Simulation summary

r²SCAN predicts that Lu3ScOs8 (P3m1, #156) has a density of electronic states g(E) within roughly 0.4 eV on either side of the Fermi level of 0.851 states/eV per atom and a mixing enthalpy with respect to P63/mmc LuOs2 and P63/mmc ScOs2 of 1.863 meV atom⁻¹.
PBEsol gives a sheet of LaCI a lattice parameter along the a axis of 4.102 Å, a b-axis lattice constant of 7.550 Å and an out-of-plane distance between the outermost atoms of 7.280 Å.